{"compound": "the reaction Si(CH3)2(CHCH2)* → Si(CH3)2* + CH2CH* on Al/Cu-terminated θ-CuAl2(101)", "method": "harmonic transition-state theory on r2SCAN+rVV10//rev-vdW-DF2", "remark": "the same calculation in rev-vdW-DF2 missed its lab check on barriers", "log10 k_fwd (s⁻¹) at 200 °C": 10.5, "log10 k_fwd (s⁻¹) at 300 °C": 11.1, "log10 k_fwd (s⁻¹) at 400 °C": 11.5, "log10 of the reverse rate coefficient in s⁻¹ per surface site at 300 °C, for unit coverages of the reacting species": 9.9}
{"compound": "MoSi₂(112) surface reaction MoO₂Br₂* → MoO₂Br* + Br* (tetragonal structure, Si-terminated slab, 16.9 at./nm² of preadsorbed Si)", "system": "slab cell with a surface area of 1.24 nm²", "method": "harmonic transition-state theory on RPBE//rev-vdW-DF2", "remark": "the surface itself rearranges; the layer rearranges into a lower form than its reference; the layer has a lower arrangement that the search missed; counts from the reactant's rearranged layer; the top may be too high, as its layer is in a higher form than the reactant's; may be too fast, as any rise to the separated fragments isn't counted", "log10 k_fwd (s⁻¹) at 200 °C": 13.0, "log10 k_fwd (s⁻¹) at 300 °C": 13.0, "log10 k_fwd (s⁻¹) at 400 °C": 12.9}
{"compound": "reaction Si2H6* → 2 SiH3* on Si-terminated PtSi(011) (axes b < a < c) precovered with 3.8 CH3 per nm²", "system": "slab cell with a surface area of 1.58 nm²", "method": "harmonic transition-state theory on optB88-vdW//rev-vdW-DF2", "remark": "the same calculation in rev-vdW-DF2 missed its lab check on clean surfaces' barriers", "log10 k_fwd (s⁻¹) at 200 °C": 4.1, "log10 k_fwd (s⁻¹) at 300 °C": 5.4, "log10 k_fwd (s⁻¹) at 400 °C": 6.3, "log10 of the reverse rate coefficient in s⁻¹ per surface site at 300 °C, for unit coverages of the reacting species": -5.6, "log10 γ (reaction probability per gas-phase collision with the surface, no blocking by the layer, 300 °C)": -5.1}
{"compound": "the reaction Al(CH3CH(CH2)CH3)Cl2* → Al(CH3CH(CH2)CH3)Cl* + Cl* on Al-terminated NiAl(100)", "method": "harmonic transition-state theory on r2SCAN+rVV10//rev-vdW-DF2", "remark": "the same calculation in rev-vdW-DF2 missed its lab check on barriers", "log10 k_fwd (s⁻¹) at 200 °C": 10.1, "log10 k_fwd (s⁻¹) at 300 °C": 10.6, "log10 k_fwd (s⁻¹) at 400 °C": 11.0, "log10 of the reverse rate coefficient in s⁻¹ per surface site at 300 °C, for unit coverages of the reacting species": 10.6, "log10 of the reaction probability per gas-surface collision at 300 °C": 0.0}
{"compound": "reaction WH2Cp2* → WH2(Cp)* + (Cp)* on W(110)", "method": "harmonic transition-state theory on RPBE//rev-vdW-DF2", "remark": "an adsorbate's ring lies on the surface, and has nearly left its metal; the barrier may be too low, as DFT didn't follow the whole path; the barrier may be far too high, as the path may not begin at the reactant's lowest pose; it probably has a faster way to split", "log10 k_fwd (s⁻¹) at 200 °C": 8.7, "log10 k_fwd (s⁻¹) at 300 °C": 9.4, "log10 k_fwd (s⁻¹) at 400 °C": 9.9}
{"compound": "HCHO* → CH₂* + O* on Ir(100)", "method": "harmonic transition-state theory on r2SCAN+rVV10//rev-vdW-DF2", "remark": "the same calculation in rev-vdW-DF2 missed its lab check on barriers", "log10 k_fwd (s⁻¹) at 200 °C": 3.5, "log10 k_fwd (s⁻¹) at 300 °C": 5.3, "log10 k_fwd (s⁻¹) at 400 °C": 6.5, "log10 of the reverse rate coefficient in s⁻¹ per surface site at 300 °C, for unit coverages of the reacting species": 3.5, "log10 of the reaction probability per gas-surface collision at 300 °C": 0.0}
{"compound": "the reaction TiI4* → TiI3* + I* on Si-terminated C54-TiSi2(111) precovered with 8.8 CH3 per nm²", "system": "1.36 nm² cell", "method": "harmonic transition-state theory on RPBE//rev-vdW-DF2", "remark": "the surface itself rearranges; the layer rearranges into a higher form than its reference, and a lower one may exist; may include a further rebuilding of the surface; may be too fast, as any rise to the separated fragments isn't counted; the reactant is unbound in this method, so this means little", "log10 k_fwd (s⁻¹) at 200 °C": -11.5, "log10 k_fwd (s⁻¹) at 300 °C": -7.4, "log10 k_fwd (s⁻¹) at 400 °C": -4.5}
{"compound": "the reaction HfCpCl3* → HfCl3* + (Cp)* on Si-terminated HfSi(210) (axes b < c < a)", "method": "harmonic transition-state theory on r2SCAN+rVV10//rev-vdW-DF2", "remark": "the same calculation in rev-vdW-DF2 missed its lab check on barriers; DFT didn't follow the whole path", "log10 k_fwd (s⁻¹) at 200 °C": 5.1, "log10 k_fwd (s⁻¹) at 300 °C": 6.6, "log10 k_fwd (s⁻¹) at 400 °C": 7.6, "log10 of the reverse rate coefficient in s⁻¹ per surface site at 300 °C, for unit coverages of the reacting species": 5.3, "log10 of the reaction probability per gas-surface collision at 300 °C": 0.0}
{"compound": "Nb(CH₃)₃Cl₂* dissociation to Nb(CH₃)₂Cl₂* and CH₃* on the Si-terminated NbSi₂(101̄2) surface at a precoverage of 7.8 Cl nm⁻²", "system": "slab cell with a surface area of 1.53 nm²", "method": "harmonic transition-state theory on r2SCAN+rVV10//rev-vdW-DF2", "remark": "the same calculation in rev-vdW-DF2 missed its lab check on clean surfaces' barriers; the surface itself rearranges; an adsorbed state may be short-lived; the layer has a lower arrangement that the search missed; DFT didn't follow the whole path; may be too fast, as any rise to the separated fragments isn't counted", "log10 k_fwd (s⁻¹) at 200 °C": 5.6, "log10 k_fwd (s⁻¹) at 300 °C": 6.7, "log10 k_fwd (s⁻¹) at 400 °C": 7.5}
{"compound": "HCOOH* → HCO* + OH* on Ru(0001) precovered with 11.8 F atoms/nm²", "system": "slab cell with a surface area of 1.02 nm²", "method": "harmonic transition-state theory on optB88-vdW//rev-vdW-DF2", "remark": "the same calculation in rev-vdW-DF2 missed its lab check on clean surfaces' barriers; the barrier may be too high, as the path starts above the reactants' lowest state", "log10 k_fwd (s⁻¹) at 200 °C": -9.6, "log10 k_fwd (s⁻¹) at 300 °C": -5.8, "log10 k_fwd (s⁻¹) at 400 °C": -3.1, "log10 of the reverse rate coefficient in s⁻¹ per surface site at 300 °C, for unit coverages of the reacting species": 9.3, "log10 γ (reaction probability per gas-phase collision with the surface, no blocking by the layer, 300 °C)": -11.1}
{"compound": "SiH(CH₃)₃* → SiH(CH₃)₂* + CH₃* on Mo(110) precovered with 5.3 Br atoms/nm²", "system": "slab cell with a surface area of 1.12 nm²", "method": "harmonic transition-state theory on r2SCAN+rVV10//rev-vdW-DF2", "remark": "the same calculation in rev-vdW-DF2 missed its lab check on clean surfaces' barriers; the layer rearranges into a higher form than its reference, and a lower one may exist; only an estimate, as no saddle converged; may be too fast, as any rise to the separated fragments isn't counted", "log10 k_fwd (s⁻¹) at 200 °C": 5.3, "log10 k_fwd (s⁻¹) at 300 °C": 6.3, "log10 k_fwd (s⁻¹) at 400 °C": 7.0}
{"compound": "the reaction Al(N(CH3)2)(acac)* → Al(acac)* + N(CH3)2* on Al/Ru-terminated RuAl(110)", "system": "acac: acetylacetonate", "method": "harmonic transition-state theory on r2SCAN+rVV10//rev-vdW-DF2", "remark": "the same calculation in rev-vdW-DF2 missed its lab check on barriers; the slab's lower magnetic state isn't used", "log10 k_fwd (s⁻¹) at 200 °C": 4.4, "log10 k_fwd (s⁻¹) at 300 °C": 5.8, "log10 k_fwd (s⁻¹) at 400 °C": 6.7, "log10 of the reverse rate coefficient in s⁻¹ per surface site at 300 °C, for unit coverages of the reacting species": 10.6}
{"compound": "reaction Hf(CH3O)(MeCp)2N* → Hf(MeCp)2N* + CH3O* on Hf/N-terminated HfN(100)", "method": "harmonic transition-state theory on r2SCAN+rVV10//rev-vdW-DF2", "remark": "the same calculation in rev-vdW-DF2 missed its lab check on barriers", "log10 k_fwd (s⁻¹) at 200 °C": -0.4, "log10 k_fwd (s⁻¹) at 300 °C": 2.1, "log10 k_fwd (s⁻¹) at 400 °C": 3.8}
{"compound": "dissociation of adsorbed Si₃H₈ into adsorbed SiH₃SiH₂ and SiH₃ on the Co/Si-terminated CoSi(100) surface bearing 1.3 N,N'-diisopropylacetamidinate (iPr-amd) per nm²", "system": "1.56 nm² cell, iPr-amd: N,N'-diisopropylacetamidinate", "method": "harmonic transition-state theory on optB88-vdW//rev-vdW-DF2", "remark": "the same calculation in rev-vdW-DF2 missed its lab check on clean surfaces' barriers; an adsorbate has partly split; an adsorbed state may be short-lived; it may split as it lands", "log10 k_fwd (s⁻¹) at 200 °C": 9.0, "log10 k_fwd (s⁻¹) at 300 °C": 9.6, "log10 k_fwd (s⁻¹) at 400 °C": 10.1}
{"compound": "SiHI(a) → SiI(a) + H(a) on Ti₅Si₃(0001)-Si/Ti", "method": "harmonic transition-state theory on r2SCAN+rVV10//rev-vdW-DF2", "remark": "the same calculation in rev-vdW-DF2 missed its lab check on barriers; run without spin, with rev-vdW-DF2's change with spin added; the program warned about an electronic state", "log10 k_fwd (s⁻¹) at 200 °C": 3.2, "log10 k_fwd (s⁻¹) at 300 °C": 5.0, "log10 k_fwd (s⁻¹) at 400 °C": 6.3, "log10 of the reverse rate coefficient in s⁻¹ per surface site at 300 °C, for unit coverages of the reacting species": -0.5}
{"compound": "Langmuir–Hinshelwood step cyclo[C(CH)CHCHCHCH](a) + O(a) → cyclo[C(C)CHCHCHCH](a) + OH(a) over Rh(100)", "method": "harmonic transition-state theory on r2SCAN+rVV10//rev-vdW-DF2", "remark": "the same calculation in rev-vdW-DF2 missed its lab check on barriers", "log10(k_f/s⁻¹) at 200 °C, per site at unit coverages": 1.2, "log10(k_f/s⁻¹) at 300 °C, per site at unit coverages": 3.2, "log10(k_f/s⁻¹) at 400 °C, per site at unit coverages": 4.6, "log10 of the reverse rate coefficient in s⁻¹ per surface site at 300 °C, for unit coverages of the reacting species": 2.1}